DFT results

We ran r2SCAN-D4/SMD//B3LYP-D4 on the H<sub>3</sub>PO<sub>4</sub>-aided attack of water that breaks the Ge–Ge bond of the Ge cluster model Ge(OH)<sub>3</sub>-GeH<sub>3</sub> in the aqueous phase (associative pathway, 3 additional explicit waters, etchant concentration 1 mol/L) (remark: this method missed its lab check; ωB97M-V's barriers for Ge and SiGe are far above those from measured etch rates) and found that its ΔG‡(25 °C, largest rise from reactants or any earlier minimum) is 149.8 kJ/mol and its decadic logarithm of the Eyring–Polanyi rate per bond in s⁻¹ at 25 °C with etchant at 1 mol dm⁻³ is -13.4.
We ran r2SCAN-D4/SMD//B3LYP-D4 on Si–O bond cleavage in the silicon oxynitride cluster model Si(NH<sub>2</sub>)<sub>3</sub>-OSiH<sub>3</sub> by H<sub>2</sub>PO<sub>4</sub>⁻ in aqueous solution (3 additional explicit water molecules, 1 M etchant, associative pathway, not the lowest path found) (remark: this method missed its lab check) and found that its ΔG‡(25 °C, largest rise from reactants or any earlier minimum) is 96.3 kJ/mol.
When the solution-phase Si-Si bond oxidation of SiH(SiH<sub>3</sub>)<sub>2</sub>-SiH<sub>3</sub> (Si cluster model, oxidizer: H<sub>2</sub>O<sub>2</sub>, solvent: water) (2 additional explicit water molecules, 1 M etchant, stepwise oxidation) is calculated with r2SCAN-D4/SMD//B3LYP-D4 (remark: this method missed its lab check), the ΔG‡(25 °C, largest rise from reactants or any earlier minimum) is 120.5 kJ/mol and the decadic logarithm of the Eyring–Polanyi rate per bond in s⁻¹ at 25 °C with etchant at 1 mol dm⁻³ is -8.3.
When Ge–O bond cleavage by aqueous F⁻ in Ge(OH)F<sub>2</sub>-OSiH<sub>3</sub> (a cluster model of SiGe oxide) (associative pathway, 3 additional explicit waters, etchant concentration 1 mol/L) is calculated with LC-ωPBE-D3(BJ)/SMD//B3LYP-D4 (remark: this method missed its lab check), the ΔG‡(25 °C, largest rise from reactants or any earlier minimum) is 38.1 kJ/mol and the decadic logarithm of the Eyring–Polanyi rate per bond in s⁻¹ at 25 °C with etchant at 1 mol dm⁻³ is 6.1.
We ran ωB97M-V/SMD//B3LYP-D4 on the aqueous cleavage of the Ga-O bond of Ga(OH)2(H2O)-OSn(OH)3 (a cluster model of an oxide of In, Ga, Zn or Sn, such as IGZO or ITO) by oxalic acid (microsolvated by 3 extra waters, 1 mol/L etchant, metal binds the entering ligand first) (remark: this method missed its lab check; the metal has fewer neighbors than in many solids, so may react far more easily than its film; the metal may hold too few waters; ωB97M-V's barriers on metals are below measured ones; forms with a further bridge, which can be much lower, were left out) and found that its ΔG‡(25 °C, largest rise from reactants or any earlier minimum) is 48.6 kJ/mol and its decadic logarithm of the Eyring–Polanyi rate per bond in s⁻¹ at 25 °C with etchant at 1 mol dm⁻³ is 4.3.
We ran r2SCAN-D4/SMD//B3LYP-D4 on the Si-N cleavage reaction in silicon nitride wet etching by aqueous H<sub>2</sub>F<sub>3</sub>⁻ (model cluster Si(NH<sub>2</sub>)<sub>2</sub>(OH)-N(SiH<sub>3</sub>)<sub>2</sub>) (associative pathway, 3 additional explicit waters, etchant concentration 1 mol/L) (remark: this method missed its lab check; probably overstates the barrier, as another protonated group would leave first; ωB97M-V's Si-N barriers are far below those from measured etch rates) and found that its ΔG‡(25 °C, largest rise from reactants or any earlier minimum) is 74.7 kJ/mol and its decadic logarithm of the Eyring–Polanyi rate per bond in s⁻¹ at 25 °C with etchant at 1 mol dm⁻³ is -0.3.
We ran ωB97M-V/SMD//B3LYP-D4 on the aqueous cleavage of the Si-Ge bond of Si(OH)3-Ge(SiH3)3 (a cluster model of SiGe) by F⁻ (3 further explicit waters, etchant at 1 mol/L, associative path) (remark: this method missed its lab check; ωB97M-V's barriers for Ge and SiGe are far above those from measured etch rates) and found that its ΔG‡(25 °C, largest rise from reactants or any earlier minimum) is 37.2 kJ/mol, its decadic logarithm of the Eyring–Polanyi rate per bond in s⁻¹ at 25 °C with etchant at 1 mol dm⁻³ is 6.3 and its log k<sub>2</sub> (Eyring, per bond, k<sub>2</sub> in M⁻¹ s⁻¹, 25 °C, infinite dilution) is 6.3.
We ran ωB97M-V/SMD//B3LYP-D4 on the aqueous scission of the scandium–oxygen bond in Sc(OH)<sub>2</sub>(H<sub>2</sub>O)-OSc(OH)<sub>2</sub>(H<sub>2</sub>O) (a molecular model for Sc<sub>2</sub>O<sub>3</sub>) by HF in the presence of H<sub>3</sub>O⁺ (pathway with the new ligand coordinating to the metal first, 3 additional explicit waters, preformed etchant complex at 1 mol/L) (remark: this method missed its lab check; the metal has fewer neighbors than in many solids, so may react far more easily than its film; the metal may hold too few waters; ωB97M-V's barriers on metals are below measured ones; forms with a further bridge, which can be much lower, were left out) and found that its ΔG‡(25 °C, largest rise from reactants or any earlier minimum) is 47.4 kJ/mol and its base-10 logarithm of the per-bond Eyring rate in s⁻¹ at 25 °C and a pre-associated etchant concentration of 1 mol L⁻¹ is 4.5.
We ran PBE0-D3(BJ)/SMD//B3LYP-D4 on Si–C bond cleavage in the low-k organosilicate cluster model Si(OSiH<sub>3</sub>)<sub>2</sub>(OH)–CH<sub>3</sub> by F⁻ with NH<sub>4</sub>⁺ in aqueous solution (3 additional explicit water molecules, 1 M preassociated etchant, alternative associative pathway, not the lowest path found) (remark: this method missed its lab check) and found that its ΔG‡(25 °C, largest rise from reactants or any earlier minimum) is 172.8 kJ/mol.
When the aqueous cleavage of the Si-Si bond of SiH(OH)-SiH2 in the ring SiH(OH)(SiH2)5 (a cluster model of amorphous silicon) by F⁻ (associative pathway, 3 additional explicit waters, etchant concentration 1 mol/L) is calculated with ωB97M-V/SMD//B3LYP-D4 (remark: this method missed its lab check; rough, as its top isn't a saddle), the ΔG‡(25 °C, largest rise from reactants or any earlier minimum) is 43.6 kJ/mol, the decadic logarithm of the Eyring–Polanyi rate per bond in s⁻¹ at 25 °C with etchant at 1 mol dm⁻³ is 5.2 and the log k<sub>2</sub> (Eyring, per bond, k<sub>2</sub> in M⁻¹ s⁻¹, 25 °C, infinite dilution) is 5.2.
We ran ωB97M-V/SMD//B3LYP-D4 on the Si-H bond of Si(OH)<sub>3</sub>-H oxidized by aqueous H<sub>2</sub>O<sub>2</sub> in the presence of F⁻ (microsolvated by 3 additional waters, 1 M etchant with its components preassociated, oxidation via a stepwise route) (remark: this method missed its lab check; probably too high, as this functional overestimates saddles with a long O-O bond) and found that its ΔG‡(25 °C, largest rise from reactants or any earlier minimum) is 103.1 kJ/mol and its base-10 logarithm of the per-bond Eyring rate in s⁻¹ at 25 °C and a pre-associated etchant concentration of 1 mol L⁻¹ is -5.3.
When the aqueous cleavage of the Si-N bond of Si(OPO(OH)2)(OH)2-NHSiH3 (a cluster model of nitride in phosphoric acid) by HF with HCl (3 more waters included explicitly, 1 mol dm⁻³ etchant with its components already associated, proceeds associatively) is calculated with ωB97M-V/C-PCM//B3LYP-D4 (remark: this method missed its lab check; ωB97M-V's Si-N barriers are far below those from measured etch rates), the ΔG‡(25 °C, largest rise from reactants or any earlier minimum) is 19.8 kJ/mol and the base-10 logarithm of the per-bond Eyring rate in s⁻¹ at 25 °C and a pre-associated etchant concentration of 1 mol L⁻¹ is 9.3.
When the aqueous oxidation of the Si-P bond of SiH2(OH)-PH2 (a cluster model of phosphorus-doped silicon) by H2O2 with HCl (3 further explicit waters, etchant at 1 mol/L, its parts already together, an alternative to the lowest path found, multistep oxidation) is calculated with ωB97M-V/SMD//B3LYP-D4 (remark: this method missed its lab check), the ΔG‡(25 °C, largest rise from reactants or any earlier minimum) is 100.6 kJ/mol.
We ran LC-ωPBE-D3(BJ)/SMD//B3LYP-D4 on the cleavage of the Sn–O bond by H<sub>3</sub>PO<sub>4</sub> in water for the Sn(OH)<sub>3</sub>-OSn(OH)<sub>3</sub> cluster model of SnO<sub>2</sub> (1 further explicit water, [etchant] = 1 M, path with the metal binding the incoming group first) (remark: this method missed its lab check; rough, as its top isn't a saddle; the metal has fewer neighbors than in many solids, so may react far more easily than its film; the metal may hold too few waters; ωB97M-V's barriers on metals are below measured ones; forms with a further bridge, which can be much lower, were left out) and found that its ΔG‡ at 25 °C (maximum rise in G from the reactants or any prior on- or off-path minimum) is 44.8 kJ/mol and its decadic logarithm of the Eyring–Polanyi rate per bond in s⁻¹ at 25 °C with etchant at 1 mol dm⁻³ is 4.9.
We ran PBE0-D3(BJ)/SMD//B3LYP-D4 on the oxidation of the Ge–Si bond in the SiGe cluster model GeH(SiH<sub>3</sub>)<sub>2</sub>-SiH<sub>3</sub> by ClO⁻ in water (3 additional explicit water molecules, 1 M etchant, stepwise oxidation) (remark: this method missed its lab check; only the oxidant's O transfer was searched, and its Cl transfer may be much faster; ωB97M-V's barriers for Ge and SiGe are far above those from measured etch rates) and found that its ΔG‡(25 °C, largest rise from reactants or any earlier minimum) is 46.2 kJ/mol and its decadic logarithm of the Eyring–Polanyi rate per bond in s⁻¹ at 25 °C with etchant at 1 mol dm⁻³ is 4.7.
When the In-O bond-breaking reaction in wet etching of In silicate (cluster model [In(OH)<sub>3</sub>-OSi(OH)<sub>3</sub>]⁻) by aqueous HCl (extra explicit H2O: 3, etchant: 1 M and pre-associated, path: alternative to the lowest found, first step: metal binds the incoming group) is calculated with ωB97M-V/SMD//B3LYP-D4 (remark: this method missed its lab check; the metal has fewer neighbors than in many solids, so may react far more easily than its film; the metal may hold too few waters; ωB97M-V's barriers on metals are below measured ones; forms with a further bridge, which can be much lower, were left out), the ΔG‡(25 °C, largest rise from reactants or any earlier minimum) is 33.1 kJ/mol.
We ran ωB97M-V/C-PCM//B3LYP-D4 on the Si-N cleavage reaction in silicon nitride wet etching by aqueous H<sub>2</sub>F<sub>3</sub>⁻ (model cluster SiH(OH)<sub>2</sub>-NHSiH<sub>3</sub>) (associative pathway, 3 additional explicit waters, etchant concentration 1 mol/L) (remark: this method missed its lab check; ωB97M-V's Si-N barriers are far below those from measured etch rates) and found that its ΔG‡(25 °C, largest rise from reactants or any earlier minimum) is 53.3 kJ/mol and its decadic logarithm of the Eyring–Polanyi rate per bond in s⁻¹ at 25 °C with etchant at 1 mol dm⁻³ is 3.5.
We ran r2SCAN-D4/SMD//B3LYP-D4 on the aqueous cleavage of the Si-O bond of Si(CH3)2-O in the ring Si(CH3)2O(SiH2O)3 (a cluster model of a low-k organosilicate) by acid hydrolysis with H3O⁺ (with 3 extra explicit water molecules and 1 M etchant, via a direct route with no adduct, other than the lowest route identified) (remark: this method missed its lab check; probably too high, as the hydronium must stay beside the bond) and found that its ΔG‡(25 °C, largest rise from reactants or any earlier minimum) is 103.1 kJ/mol.
When hydrolytic cleavage of the tantalum–oxygen bond of the Ta<sub>2</sub>O<sub>5</sub> model compound TaO(OH)<sub>2</sub>-OTaO(OH)<sub>2</sub> facilitated by aqueous NH<sub>3</sub> (microsolvated by 3 additional H2O, c(etchant) = 1 mol/L, bond hydrolysis) is calculated with LC-ωPBE-D3(BJ)/SMD//B3LYP-D4 (remark: this method missed its lab check; rough, as its top isn't a saddle; the metal has fewer neighbors than in many solids, so may react far more easily than its film; the metal may hold too few waters; ωB97M-V's barriers on metals are below measured ones; forms with a further bridge, which can be much lower, were left out), the ΔG‡(25 °C, largest rise from reactants or any earlier minimum) is 65.2 kJ/mol and the decadic logarithm of the Eyring–Polanyi rate per bond in s⁻¹ at 25 °C with etchant at 1 mol dm⁻³ is 1.4.
When the breaking of the silicon-silicon bond in SiH(SiH<sub>3</sub>)<sub>2</sub>-SiH<sub>3</sub> (a molecular model of silicon) by HF under aqueous conditions (6 additional explicit water molecules, 1 M etchant, associative pathway, not the lowest path found) is calculated with ωB97M-V/C-PCM//B3LYP-D4 (remark: this method missed its lab check), the ΔG‡(25 °C, largest rise from reactants or any earlier minimum) is 129.0 kJ/mol.
We ran r2SCAN-D4/SMD//B3LYP-D4 on the aqueous cleavage of the Zn-O bond of Zn(OH)(H2O)2-OGa(OH)2(H2O) (a cluster model of an oxide of In, Ga, Zn or Sn, such as IGZO or ITO) by HF2⁻ (3 further explicit waters, etchant at 1 mol/L, an alternative to the lowest path found, a path on which the metal first binds the new group) (remark: this method missed its lab check; the metal has fewer neighbors than in many solids, so may react far more easily than its film; the metal may hold too few waters; ωB97M-V's barriers on metals are below measured ones; forms with a further bridge, which can be much lower, were left out) and found that its ΔG‡(25 °C, largest rise from reactants or any earlier minimum) is 33.9 kJ/mol.
We ran LC-ωPBE-D3(BJ)/SMD//B3LYP-D4 on the aqueous TiF<sub>3</sub>-OTi(OH)<sub>3</sub> + OH⁻ reaction (Ti–O cleavage, TiO<sub>2</sub> cluster model) (microsolvated by 3 additional H2O, c(etchant) = 1 mol/L, bond hydrolysis) (remark: this method missed its lab check; rough, as its top isn't a saddle; the metal has fewer neighbors than in many solids, so may react far more easily than its film; the metal may hold too few waters; ωB97M-V's barriers on metals are below measured ones; forms with a further bridge, which can be much lower, were left out) and found that its ΔG‡(25 °C, largest rise from reactants or any earlier minimum) is 28.7 kJ/mol and its decadic logarithm of the Eyring–Polanyi rate per bond in s⁻¹ at 25 °C with etchant at 1 mol dm⁻³ is 7.8.
When the aqueous cleavage of the Si-N bond of SiF3-N(CH3)SiH3 (a cluster model of SiCN) by water (3 further explicit waters, in pure water, an alternative to the lowest path found, associative path) is calculated with ωB97M-V/C-PCM//B3LYP-D4 (remark: this method missed its lab check; rough, as a constrained structure stands in for a saddle; the vibrations don't confirm a saddle; a structure keeps a stray imaginary mode; ωB97M-V's Si-N barriers are far below those from measured etch rates), the ΔG‡(25 °C, largest rise from reactants or any earlier minimum) is 58.7 kJ/mol.
We ran ωB97M-V/C-PCM//B3LYP-D4 on the aqueous cleavage of the Si-N bond of SiF3-NHSiH3 (a cluster model of silicon nitride) by HF (no further explicit waters, etchant at 1 mol/L, associative path) (remark: this method missed its lab check; ωB97M-V's Si-N barriers are far below those from measured etch rates) and found that its ΔG‡(25 °C, largest rise from reactants or any earlier minimum) is 85.9 kJ/mol and its decadic logarithm of the Eyring–Polanyi rate per bond in s⁻¹ at 25 °C with etchant at 1 mol dm⁻³ is -2.2.
We ran r2SCAN-D4/SMD//B3LYP-D4 on the aqueous oxidation of the Si-Si bond of Si(OH)3-Si(GeH3)3 (a cluster model of SiGe) by HO2⁻ (3 further explicit waters, etchant at 1 mol/L, multistep oxidation) (remark: this method missed its lab check) and found that its ΔG‡(25 °C, largest rise from reactants or any earlier minimum) is 44.2 kJ/mol and its decadic logarithm of the Eyring–Polanyi rate per bond in s⁻¹ at 25 °C with etchant at 1 mol dm⁻³ is 5.0.
We ran ωB97M-V/SMD//B3LYP-D4 on the reaction of the silicon oxynitride model cluster Si(NH<sub>2</sub>)(OH)<sub>2</sub>-OSiH<sub>3</sub> with H<sub>3</sub>PO<sub>4</sub> in water to break the Si–O bond (3 additional explicit water molecules, 1 M etchant, associative pathway, not the lowest path found) (remark: this method missed its lab check; rough, as a constrained structure stands in for a saddle) and found that its ΔG‡(25 °C, largest rise from reactants or any earlier minimum) is 70.9 kJ/mol.
When the aqueous cleavage of the Si-N bond of the silicon-rich nitride cluster model Si(SiH<sub>3</sub>)<sub>2</sub>(NH<sub>2</sub>)-NHSiH<sub>3</sub> by HF (3 additional explicit water molecules, 1 M etchant, associative pathway, not the lowest path found) is calculated with ωB97M-V/SMD//B3LYP-D4 (remark: this method missed its lab check; rough, as a constrained structure stands in for a saddle; ωB97M-V's Si-N barriers are far below those from measured etch rates), the ΔG‡(25 °C, largest rise from reactants or any earlier minimum) is 80.1 kJ/mol.
We ran r2SCAN-D4/SMD//B3LYP-D4 on the aqueous cleavage of the Si-O bond of Si(OSiH3)F2-OSiH3 (a cluster model of SiO2) by HF2⁻ (1 further explicit water, etchant at 1 mol/L, associative path) (remark: this method missed its lab check; with so few waters the barrier may be far off) and found that its ΔG‡(25 °C, largest rise from reactants or any earlier minimum) is 31.7 kJ/mol and its decadic logarithm of the Eyring–Polanyi rate per bond in s⁻¹ at 25 °C with etchant at 1 mol dm⁻³ is 7.2.
We ran ωB97M-V/SMD//B3LYP-D4 on aqueous-phase scission of the tantalum–oxygen bond in TaO(OH)<sub>2</sub>-OTaO(OH)<sub>2</sub> (a molecular model for Ta<sub>2</sub>O<sub>5</sub>) by H<sub>2</sub>O<sub>2</sub> (whose oxygen–oxygen bond stays intact) (microsolvated by 3 extra waters, 1 mol/L etchant, metal binds the entering ligand first) (remark: this method missed its lab check; the metal has fewer neighbors than in many solids, so may react far more easily than its film; the metal may hold too few waters; ωB97M-V's barriers on metals are below measured ones; forms with a further bridge, which can be much lower, were left out) and found that its ΔG‡ at 25 °C (maximum rise in G from the reactants or any prior on- or off-path minimum) is 74.6 kJ/mol and its decadic logarithm of the Eyring–Polanyi rate per bond in s⁻¹ at 25 °C with etchant at 1 mol dm⁻³ is -0.3.
We ran PBE0-D3(BJ)/SMD//B3LYP-D4 on the Si–N bond-breaking reaction between H<sub>3</sub>PO<sub>4</sub> and SiF<sub>2</sub>-NH in the Si3N4 model ring SiF<sub>2</sub>NH(SiH<sub>2</sub>NH)<sub>3</sub> under aqueous conditions (3 additional explicit water molecules, 1 M etchant, associative pathway, not the lowest path found) (remark: this method missed its lab check; ωB97M-V's Si-N barriers are far below those from measured etch rates) and found that its ΔG‡(25 °C, largest rise from reactants or any earlier minimum) is 42.8 kJ/mol.
When the reaction of the SiCN model cluster Si(CH<sub>3</sub>)(OH)<sub>2</sub>-NHSiH<sub>3</sub> with HF<sub>2</sub>⁻ and NH<sub>4</sub>⁺ in water that breaks the Si–N bond (3 more waters included explicitly, 1 mol dm⁻³ etchant with its components already associated, proceeds associatively) is calculated with ωB97M-V/C-PCM//B3LYP-D4 (remark: this method missed its lab check; ωB97M-V's Si-N barriers are far below those from measured etch rates), the ΔG‡(25 °C, largest rise from reactants or any earlier minimum) is 70.2 kJ/mol and the base-10 logarithm of the per-bond Eyring rate in s⁻¹ at 25 °C and a pre-associated etchant concentration of 1 mol L⁻¹ is 0.5.
When the aqueous oxidation of the Si-Si bond of SiH(SiH3)2-SiH3 (a cluster model of silicon) by HO2⁻ (no further explicit waters, etchant at 1 mol/L, multistep oxidation) is calculated with LC-ωPBE-D3(BJ)/SMD//B3LYP-D4 (remark: this method missed its lab check; with so few waters the barrier may be far off), the ΔG‡(25 °C, largest rise from reactants or any earlier minimum) is 42.5 kJ/mol and the decadic logarithm of the Eyring–Polanyi rate per bond in s⁻¹ at 25 °C with etchant at 1 mol dm⁻³ is 5.4.